First-principles data

Q: What does r2SCAN give for Al54PN53 (R3)?
A: The net moment is 0.00 μB/atom.

Task: estimate the HSE06 result for Zn4SeS3 (R3m).
Answer: volume 20.7 Å³/atom

Task: estimate the r2SCAN result for ZnBeO2 (I-42d).
Answer: shear modulus 89 GPa and Young's modulus 229 GPa

Task: estimate the r2SCAN result for a Ti3W13(122) slab (Amm2).
Answer: surface energy 3.57 J/m2

Q: What does r2SCAN give for Sr3CaIr2O9 (P2_1/c)?
A: The elongation of the equilibrium shape is 1.11, the flatness of the equilibrium shape is 1.029, the share of the equilibrium shape on its main form of face is 20 %, the mean surface energy of the equilibrium shape is 1.22 J/m² and the formation energy of a 5 nm particle is -2.058 eV per atom.

Q: What does r2SCAN give for the (010) surface of La3Pd3Al (Cmcm)?
A: The work function is 2.20 eV.

Q: What does r2SCAN give for a neutral iron vacancy in Ti2MnFe3 (P6_3/mmc) (Fe-rich chemical potentials)?
A: The defect formation energy is 2.33 eV.

Q: What does r2SCAN+rVV10 give for a LaPt(111) slab (Cmcm)?
A: The surface energy is 1.10 J/m2.

Task: estimate the r2SCAN result for a Sc4AgCd3(111) slab (P4/mmm).
Answer: surface energy 1.33 J/m2

Task: estimate the RPBE result for a stannite-type Cu2CdGeTe4(001) slab (remark: relaxed again to a volume 9% larger than its try's).
Answer: adsorption energy of COOH by RPBE 0.56 eV, adsorption energy of HCOO by RPBE 0.17 eV and adsorption energy of COOH less that of HCOO by RPBE 0.392 eV

Q: What does r2SCAN give for HfCoSn (P-62m)?
A: The bulk modulus is 149 GPa.

Task: estimate the PBEsol+U+V (U and V by linear response) result for Cu2HgO4 (I4_1/a) (element: Cu).
Answer: largest moment of an atom by PBEsol+U+V 0.00 μB